DFT results

When an O atom (bonded to 1 Si at 1.61 Å and 1 Ga at 1.83 Å with an angle of 155°; 3.0 Å from the defect's centre; 1.0 Å into the amorphous SiO2 from the interface at the Ga face (0001) of GaN) at a Ga dangling bond (backed by three N) with added Cl (charge 0; 0.1 Å into the amorphous SiO2 from the interface at the Ga face (0001) of GaN) in a stack of SiO₂/GaN structure with polar interfaces is calculated with r2SCAN ΔSCF on HSE06 geometries (remark: atoms' shifts narrowly missed their lab check; one small model of the interface), the O 1s core-level shift with respect to the mean binding energy in the interior of a-SiO₂ without the defect is -1.37 eV.

When Si on La's site next to Zr on La's site in hexagonal La2O3 in P-3m1 (charge +2, atom: O with 1 Si at 1.68 Å, 1 Zr at 2.20 Å and 2 La at 2.54 Å, 1.7 Å from the defect) is calculated with HSE06 ΔSCF on r2SCAN geometries (remark: such values missed their lab check), the ΔEB(O 1s) relative to the same site in the perfect lattice is 1.68 eV and the O 1s core-level binding energy shift relative to the average over O sites in the perfect crystal is 1.81 eV.

When an O atom (bonded to C; one of 2 alike) of intact adsorbed CoCp(CO)2 on Ir(111), with a quarter layer of O in fcc hollows (2×2) (coverage 0.98 per nm²) is calculated with PBEsol ΔSCF on r2SCAN+rVV10 geometries (remark: not checked against measurements; at best metastable, as a reacted form is lower; a bond of the surface opens), the ΔEB(O 1s) + Φ(adsorbate-free surface), relative to gaseous (C5H5)Co(CO)2, O bonded to C is -2.13 eV.

When an O atom (bonded to 3 Si at 1.83 to 1.85 Å; 4.0 Å from the defect's centre; 1.3 Å into the 4H-SiC from the interface) at interstitial C (charge +2; 1.6 Å into the amorphous SiO2 from the interface) in a stack of SiO₂/4H-SiC(11̄00) interface is calculated with PBEsol ΔSCF on HSE06 geometries (remark: atoms' shifts narrowly missed their lab check; one small model of the interface; includes a wider rearrangement of the stack; atoms move off their sites; includes this model's interface dipole), the O 1s core-level shift with respect to the mean binding energy in the interior of a-SiO₂ without the defect is 1.66 eV, the initial-state contribution to the O 1s core-level shift relative to the mean line position inside defect-free amorphous SiO₂ is 3.04 eV and the O 1s final-state shift, referenced to the mean peak position in the interior of the pristine amorphous SiO₂ is -1.38 eV.

When an O atom (of a hydroxyl; neighbours In at 2.07 Å (which has 5 O), In at 2.15 Å (6 O); H at 0.989 Å; 0.99 Å from the defect) at interstitial H (charge +1; as a hydroxyl; nearest metals Zn at 2.4 Å, In at 2.6 Å, In at 2.7 Å, In at 2.7 Å and Zn at 3.0 Å) in amorphous ternary oxide containing indium and zinc in a mole ratio of 2 to 1 is calculated with LAK ΔSCF on r2SCAN geometries (remark: a learned potential made the glass; includes a lasting rearrangement of the glass; without the cell's charged background, about 0.2 eV higher per unit of positive charge), the oxygen 1s core-level binding energy minus its mean value in the film without defects is 1.49 eV.

We ran HSE06 ΔSCF on r2SCAN geometries on an O atom (of a hydroxyl; neighbours In at 2.11 Å (which has 5 O), Ga at 2.18 Å (5 O), In at 2.29 Å (5 O); H at 0.978 Å; 0.98 Å from the defect) at interstitial H (charge -1; as a hydroxyl; nearest metals Ga at 2.5 Å, In at 2.6 Å, In at 2.7 Å, Ga at 2.8 Å and In at 3.5 Å) in amorphous ternary oxide containing indium and gallium in a mole ratio of 2 to 1 (remark: a learned potential made the glass; it may ionize in a larger cell; metals trap two of the electrons, and in HSE06 such forms are almost never as stable as charge +1; without the cell's charged background, about 0.2 eV higher per unit of positive charge) and found that its oxygen 1s core-level binding energy minus its mean value in the film without defects is 1.54 eV.

When an O atom (bonded to 3 Al at 1.76 to 2.09 Å; 2.2 Å from the defect's centre; 3.4 Å into the amorphous Al2O3 from the interface) at an O vacancy (charge 0; 1.2 Å into the amorphous Al2O3 from the interface) in a stack of a-Al₂O₃ on a-InGa₃Zn₂O₈ is calculated with r2SCAN ΔSCF on HSE06 geometries (remark: atoms' shifts narrowly missed their lab check; one small model of the interface; includes a wider rearrangement of the stack; atoms move off their sites), the O 1s core-level shift (CLS) referenced to the same atom in the defect-free cell is 0.49 eV.

When the silicon-vacancy pair (Si_Y–V_O) in cubic yttrium oxide in No. 206 (charge +1, on the Y site with 6 O at 2.25 to 2.33 Å, atom: O with 1 Si at 1.73 Å and 3 Y at 2.37 to 2.51 Å, 1.7 Å from the defect) is calculated with r2SCAN ΔSCF (remark: such values missed their lab check), the O 1s XPS chemical shift relative to the defect-free host is 0.95 eV, the initial-state contribution to the O 1s core-level shift relative to the perfect crystal is 0.89 eV and the final-state relaxation contribution to the O 1s BE shift from the perfect-lattice value is 0.06 eV.

When an O atom (neighbours Ga at 1.88 Å (which has 4 O), Ga at 1.88 Å (4 O), Ga at 1.94 Å (4 O); 2.22 Å from the defect) at an O vacancy (charge +2; the missing O was bonded to 2 In and 2 Ga; nearest metals Ga at 1.7 Å, Ga at 2.2 Å, In at 2.5 Å, In at 2.9 Å and Ga at 3.1 Å) in amorphous ternary oxide containing indium and gallium in a mole ratio of 1 to 5 is calculated with LAK ΔSCF on r2SCAN geometries (remark: not checked against measurements; a learned potential made the glass; includes a lasting rearrangement of the glass; without the cell's charged background, about 0.2 eV higher per unit of positive charge), the oxygen 1s core-level binding energy minus its mean value in the film without defects is 1.13 eV.

When an O atom (bonded to 1 W at 1.77 Å and 1 In at 2.19 Å with an angle of 147°; bonded to the added W; 0.6 Å into the bixbyite In2O3 from the interface) at W on In's site with added H (charge +3; spin moment 1 μB; at the interface) in a stack of amorphous Al2O3 on bixbyite In2O3(001) is calculated with PBEsol ΔSCF on HSE06 geometries (remark: atoms' shifts narrowly missed their lab check; one small model of the interface; the mean of any spin-split line; includes a wider rearrangement of the stack), the core-level O 1s binding-energy shift (relative to the mean line inside the bixbyite In2O3 without the defect) is 1.90 eV.

We ran PBEsol ΔSCF on r2SCAN geometries on an O atom (bonded to 1 B at 1.39 Å, 1 Si at 1.64 Å and 1 Mo at 2.38 Å; bonded to the added B; 2.3 Å into the amorphous SiO2 from the electrode's outer plane) at interstitial B (1.7 Å into the amorphous SiO2 from the electrode's outer plane) in a stack of Mo(110)/a-SiO₂/Mo(110) (+1.8 O/nm²) (remark: atoms' shifts narrowly missed their lab check; one small model of the interface; the stack has a lower, rebuilt form; includes a wider rearrangement of the stack) and found that its O 1s core-level shift (CLS) referenced to the same atom in the defect-free cell is 1.92 eV, its O 1s chemical shift due to initial-state effects, relative to the same atom in the defect-free system is 1.27 eV and its final-state (screening) contribution to the O 1s binding energy shift relative to the same atom in the defect-free structure is 0.65 eV.

We ran r2SCAN ΔSCF on HSE06 geometries on an O atom (bonded to 2 Si at 1.62 to 1.64 Å with an angle of 140°; 2.6 Å from the defect's centre; 5.1 Å into the amorphous SiO2 from the other interface) at an O vacancy (charge 0; 5.6 Å into the amorphous SiO2 from the interface) in a stack of SiO₂/Si(111) interface (remark: atoms' shifts narrowly missed their lab check; one small model of the interface) and found that its O 1s core-level shift with respect to the mean binding energy in the interior of a-SiO₂ without the defect is -0.56 eV.

We ran HSE06 ΔSCF on r2SCAN+rVV10 geometries on an O atom (in C2H6OSSb; bonded to C and Sb; accepting an H bond from O) of the adsorbed product of the step O-Sb(OEt)2* + H2S → O-Sb(OEt)(SH)* + EtOH (earlier: Sb(OEt)3 binds at O-H and loses OEt as EtOH) on α-cristobalite SiO2(101) with 4.9 single silanols per nm² (coverage 0.61 per nm²) (remark: not checked against measurements; the product may have lower forms; less sure, as electrons probably drifted into a level that the hole pulls down) and found that its core-level O 1s binding-energy shift (relative to O bonded to C and Sb in gaseous Sb(OEt)3) is 0.31 eV.

When an O atom (bonded to 2 Hf at 1.91 to 1.95 Å with an angle of 141°; 5.1 Å from the defect's centre; 1.0 Å into the monoclinic HfO2 from the interface) at interstitial H (charge -1; 4.2 Å into the monoclinic HfO2 from the interface) in a stack of monoclinic HfO2(001) on amorphous SiO2 is calculated with HSE06 ΔSCF (remark: atoms' shifts narrowly missed their lab check; one small model of the interface), the O 1s core-level shift (CLS) referenced to the same atom in the defect-free cell is -0.28 eV.

We ran LAK ΔSCF on r2SCAN geometries on an O atom (bonded to 1 Ti at 2.04 Å, 2 Hf at 2.12 to 2.20 Å and 1 La at 2.51 Å; bonded to the added La; 2.1 Å into the amorphous HfO2 from the electrode's outer plane) at La on Hf's site (2.7 Å into the amorphous HfO2 from the electrode's outer plane) in a stack of amorphous HfO2 between Ti3AlC(001) electrodes (remark: atoms' shifts narrowly missed their lab check; one small model of the interface; the stack's own moments are left out) and found that its O 1s core-level shift (CLS) referenced to the same atom in the defect-free cell is -0.34 eV.

We ran HSE06 ΔSCF on r2SCAN geometries on the oxygen-silicon pair (O_C–Si_C) in 4H-silicon carbide (4H polytype, charge 0, on the C site with 4 Si at 1.89 Å, atom: O with 2 Si at 1.67 Å, part of the defect) (remark: such values missed their lab check) and found that its O 1s binding energy minus that of oxygen substituting for carbon in charge state +2 is -2.83 eV.